Task: estimate the transition-state theory on RPBE//r²SCAN+rVV10 result for the reaction GeH2(g) + Cl* → GeH2Cl* (insertion in a surface bond) at a surface Si atom that is rebonded to a step on Cl/Si(001)-(2×1) with rebonded SB-type steps (A = 4.73 nm² per surface cell) (remark: not checked against measurements).
Answer: log10 k_ads→TS (k in s⁻¹) at 800 °C 8.4 and log10 k_ads→TS (k in s⁻¹) at 1000 °C 9.2

Q: What does transition-state theory on r²SCAN+rVV10 give for the reaction O-GaMe2* + NH2 → O-GaMe(CH2)* + NH3 (hydrogen abstraction by a radical; following O-H* + GaMe3 → O-GaMe2* + CH4; the grafted Ga is bonded to one O and one OH of the surface) on SiO2(101) (α-cristobalite, 4.9 single silanols/nm²) (in-plane supercell area of 1.63 nm²) (remark: not checked against measurements; a lower path may exist; depends by tenths of an eV on whether the radical is hydrogen-bonded; depends on whether the radical takes a hydrogen bond)?
A: The log10 surface reaction rate constant (s⁻¹, from the adsorbed state, 300 °C) is 7.5 and the log10 surface reaction rate constant (s⁻¹, from the adsorbed state, 400 °C) is 8.2.